DFT results

At the r2SCAN+D3(BJ) level, a two-dimensional crystal of monoclinic Al2S2Se (space group C2/m, monoclinic) (layer count 4) shows an electron affinity χ of 3.62 eV. At the DFT (r2SCAN) level, a two-dimensional crystal of HfTiS2Se2 shows an electron affinity χ of 5.45 eV. According to DFT-PBEsol, the (110) surface of cubic Sr2AuSb (space group Fm-3m, cubic) (13.7 Å slab) has an electron affinity χ of 2.90 eV. According to r2SCAN+SOC, the (11-20) surface of rhombohedral MgPb2Sn2S5 (space group R3m, rhombohedral) (4.0 Å slab) has an electron affinity χ of 3.22 eV. At the TASK level, the (110) surface of monoclinic Sc4SbBi3 (space group P2/c, monoclinic) (10.6 Å slab) shows an electron affinity χ of 3.83 eV. According to hybrid DFT (HSE06), the (100) surface of orthorhombic YCuS2 (space group Pnma, orthorhombic) (19.9 Å slab) has an electron affinity χ of 3.44 eV. According to hybrid DFT (HSE06), the (100) surface of NaLi2AgI4 (space group I-42m) (16.5 Å film) has an electron affinity χ of 3.16 eV. At the hybrid DFT (HSE06) level, a neutral Mn-on-Ca antisite defect in a sheet of Ca2MnBr6 (27-atom supercell) shows an electron affinity χ of 2.90 eV. At the DFT (r2SCAN) level, the (100) surface of orthorhombic Ag3AsSe4 (space group Pmn2_1, orthorhombic) (11.9 Å slab) shows an electron affinity χ of 4.35 eV. At the DFT (r2SCAN) level, the (11-20) surface of Mg2CdZnTe4 (space group R3m) (6.7 Å film) shows an electron affinity χ of 3.35 eV. According to r2SCAN+rVV10, the (100) surface of KNa2VO4 (space group I-42m) (14.3 Å film) has an electron affinity χ of 2.68 eV. At the hybrid DFT (HSE06) level, the (11-20) surface of trigonal KLiHgF6 (space group P312, trigonal) (8.1 Å slab) (remark: doubtful: the cells may differ in a second way, such as a distortion that only some of them made, so their differences needn't come from the stated change) shows an electron affinity χ of 8.14 eV.